First-principles data

PBEsol run on CdZnSe2 in Pmc21, orthorhombic finished: shear modulus (Hill average) = 20.25 GPa, Young's modulus (Hill average) = 54.41 GPa, Poisson's ratio (Hill average) = 0.344, longitudinal speed of sound in a polycrystal = 3.920 km/s, transverse speed of sound in a polycrystal = 1.913 km/s, elastic Debye temperature = 218.2 K
r²SCAN run on β-Ga2O3 in C2/m (remark: doubtful: it includes the strain energy of another functional's geometry) finished: energy of formation = -2.04 eV/atom; vs expt.: formation enthalpy -1089.1 kJ/mol (β, monoclinic)
PBE run on Li2TaNbO6 in R3 finished: energy of formation = -2.67 eV/atom
PBE run on Cd2SeTe (11-20) in R3m, rhombohedral, 6.8 Å thick layer finished: mean distance to the nearest neighbour = 2.682 Å, distance between the film's outermost nuclei = 5.077 Å, shortest distance between two atoms = 2.611 Å
PET-OMAD-S (machine-learned potential) run on B2CS (11-20) in R3m, rhombohedral, 5.8 Å thick layer finished: surface energy = 1.24 J/m2
r²SCAN run on Hf2CN in C2/m, monoclinic, neutral native carbon interstitial, supercell size: 32 atoms finished: density of states within about 0.4 eV of the Fermi level = 0.188 states/eV per atom
PBEsol run on In5As3Sb2 in I-4m2, (100) surface, 8.9 Å film finished: surface energy = 0.48 J/m2
PBE run on epsilon-FeSi in P213, neutral Si-on-Fe antisite, 32-atom cell, Fe-rich (remark: doubtful: it includes the strain energy of another functional's geometry) finished: defect formation energy = 2.80 eV
r²SCAN run on W3MoGeSi7 in I4mm, neutral Ge-on-W antisite (next to 2 Ge and 8 Si), 24-atom cell finished: density of states within about 0.4 eV of the Fermi level = 0.282 states/eV per atom
revTPSS run on wurtzite cadmium sulphide (10-10) in P63mc, hexagonal, 14.3 Å thick layer finished: ionization energy = 5.92 eV; vs expt.: CdS (P63mc): ionisation energy 7.21 eV
r2SCAN+rVV10 run on TlGaSeTe in P3m1, trigonal, atomically thin sheet, layer count 1 finished: calculated band gap = 1.56 eV
PBEsol run on CoCu (0 0 1) in Pmmn, orthorhombic, 20.1 Å thick layer finished: mean distance to the nearest neighbour = 2.422 Å, distance between the film's outermost nuclei = 18.77 Å, shortest distance between two atoms = 2.402 Å
PBE0@PBE run on Cd2Sn3O8 (1 0 0) in C2/m, monoclinic, 10.6 Å thick layer finished: ionization energy = 7.99 eV
r2SCAN+D3(BJ) run on YScInN3 in I4mm, tetragonal, silicon-for-nitrogen substitution (next to 4 In, 1 Sc and 1 Y), sublattice concentration 1/15 finished: net spin moment of the cell = 1 μB, largest spin moment on one atom = 0.274 μB
PET-MAD-S 1.6 (machine-learned potential) run on WMoGeSi3 in P4mm finished: volume = 13.7 Å³/atom
LDA run on Zr4Ge3Sn in P3m1, trigonal, antimony-for-germanium substitution (next to 3 Sn and 3 Zr), doped with 16.7% antimony, biaxially strained by +2.4% in the ordered crystal's own (0001) plane finished: density of states within about 0.4 eV of the Fermi level = 0.794 states/eV per atom
PBE run on Ni3Fe, (111) slab, ~8 Å thick, outermost Ni replaced by Pt finished: work function = 5.35 eV
B3LYP run on beta-MoSi2 in P6222, W substituting for Mo, 1 in 9 finished: calculated widest gap near the Fermi level = 0.985 eV, calculated gap between filled and empty levels = 0.985 eV
HSE06 run on titania(B) finished: calculated band gap = 4.38 eV; vs expt.: band gap 3.0 eV (TiO2 (B), n-type)
revPBE run on hexagonal molybdenum phosphide (11-20), 9.6 Å thick layer finished: density of states within about 0.2 eV of the Fermi level = 0.863 states/eV per atom
PET-OMat-S (machine-learned potential) run on TiMoN2 (10-10) in P-3m1, trigonal, 4.9 Å thick layer finished: surface energy = 1.51 J/m2
PBEsol run on MgZn5O6 (10-10) in P31m, trigonal, 4.9 Å thick layer finished: electron affinity = 4.27 eV
SevenNet-l3i5 (machine-learned potential) run on Sb4Se3Te3 in Pm, monoclinic, neutral selenium vacancy (site 5 of 6), 40 atoms per supercell, pure elements as reference (remark: doubtful: it includes the strain energy of another functional's geometry) finished: defect formation energy = 0.89 eV
LDA run on RuCuAl4 (1 0 0) in I422, tetragonal, 5.9 Å thick layer (remark: doubtful: it includes the strain energy of another functional's geometry) finished: surface energy = 2.03 J/m2
PBE run on molybdenum mononitride in P63/mmc, hexagonal, neutral molybdenum vacancy (site 1 of 2), supercell size: 32 atoms finished: density of states within about 0.4 eV of the Fermi level = 0.398 states/eV per atom
MS2 run on AgPS3 in C2/m, monoclinic, neutral sulfur-on-silver antisite, supercell size: 30 atoms finished: net spin moment of the cell = 1 μB, largest spin moment on one atom = 0.212 μB
HSE06@PBE run on Hf2ZrSe6, atomically thin sheet finished: ionization energy = 5.87 eV
PBEsol+D3 run on CdZnO2 in P3m1, trigonal, neutral oxygen vacancy (next to 4 Zn), 32 atoms per supercell, pure elements as reference (remark: doubtful: it includes the strain energy of another functional's geometry) finished: defect formation energy = 4.52 eV
PBEsol run on Si5C4Ge in Cm, monoclinic, neutral silicon vacancy (site 5 of 5), supercell size: 30 atoms finished: density of states within about 0.4 eV of the Fermi level = 0.019 states/eV per atom
PBE run on copper thiochromite in I41/amd, tetragonal finished: lattice constant a = 6.962 Å, lattice constant c = 9.845 Å
MACE-MPA-0+D3(BJ) (machine-learned potential) run on WMoSe4 in Cm finished: volume = 20.4 Å³/atom
r²SCAN run on lanthanum tantalate (0 1 0) in C2/c, monoclinic, 11.4 Å thick layer finished: surface energy = 1.16 J/m2